Calculated properties

With PBEsol, we obtain for Ni$_{2}$Fe in I4/mmm, #139 an average DOS within approximately ±0.2 eV of the Fermi level of 0.815 states/eV per atom, a mean Fermi velocity ⟨v$_{F}$⟩ of 3.648 10⁵ m/s, an electron spin polarization in an energy window around E$_{F}$ of -52.17 % and a maximum local spin moment of 2.570 μB.

Calculations on Cl6 Ge1 Rb1 Sc1 in P312 with PET-OMat-S+D3(BJ) (machine-learned potential) yield a polycrystalline shear modulus in the Voigt-Reuss-Hill approximation of 5.13 GPa, an isotropic Young's modulus in the Voigt–Reuss–Hill (VRH) scheme of 13.96 GPa, an elastic constant C$_{11}$ of 33.57 GPa, an elastic constant C$_{12}$ of 23.84 GPa, an elastic constant C$_{13}$ of 12.71 GPa and an elastic constant C$_{33}$ of 13.30 GPa.

With HISS+SOC, we obtain for the AgMgRbTe$_{2}$ (100) surface in I$\bar{4}$m2, #119 (slab thickness = 6.7 Å) a VBM depth below vacuum of 4.22 eV.

With PBEsol, we obtain for Ni$_{4}$PdCo$_{2}$ in R3m, #160 a net magnetization of 0.89 μB per atom.

Calculations on Pd4Bi4Te3Se in R3 with r2SCAN yield a ρ$_{calc}$ of 9.617 g/cm3, a mean nearest-neighbour (NN) spacing of 2.748 Å, a cell parameter a of 9.437 Å, a unit-cell parameter c of 11.57 Å, an average distance from Se to its 4 nearest neighbors of 2.743 Å and an average distance from Te to its 4 nearest neighbors of 2.800 Å.

With r2SCAN, we obtain for the CoIrTiSi (110) surface in F$\bar{4}$3m, #216 (slab thickness = 10.4 Å) (remark: not the ground state) a net magnetization of 0.32 μB per atom.

With LDA, we obtain for the (100) surface of KBH4 in P42/nmc (9.3 Å film) a VBM depth below vacuum of 6.63 eV.

Calculations on $\mathrm{Ti_{Ru}}$[0] (next to 8 Ru and 4 Ti) in Ru$_{6}$NbTi in P4/mmm, #123 (supercell of 32 atoms) with MS1 yield an average DOS within approximately ±0.4 eV of the Fermi level of 1.087 states/eV per atom.

Calculations on $\mathrm{N_{O}}$ (next to 1 Cd and 5 Mg) in CdMg$_{3}$O$_{4}$ in Cmmm, #65 (1 in every 16 substituted) with LDA (remark: doubtful: it includes the strain energy of another functional's geometry) yield a substitution energy E$_{sub}$ of 5.27 eV.

With PBEsol, we obtain for tetragonal TaCaNO2(100) in I4/mcm (5.4 Å slab) a specific surface energy of 1.17 J/m2.

Calculations on CaSr$_{2}$BN$_{3}$ in P4/mmm, #123 with rev-vdW-DF2 (remark: doubtful: it includes the strain energy of another functional's geometry) yield a heat of formation of -1.15 eV atom⁻¹.

Calculations on BiZnSrH in P3m1, #156 with HSE12 yield a calculated lowest direct bandgap of 1.333 eV.